Simulation summary

The (11-20) surface of Be2Cd2HgTe5 in R3m (4.3 Å film) was studied in DFT-LDA, where its average nearest-neighbour interatomic distance equals 2.517 Å, its separation of the film's two opposite outermost atomic planes equals 3.039 Å and its shortest interatomic contact equals 2.315 Å.

Within DFT (PBE), the (001) surface plane of Ta2WSi6 in #21 (13.1 Å thick film) is found to have an average nearest-neighbour interatomic distance of 2.551 Å, a separation of the film's two opposite outermost atomic planes of 11.10 Å and a shortest interatomic contact of 2.522 Å.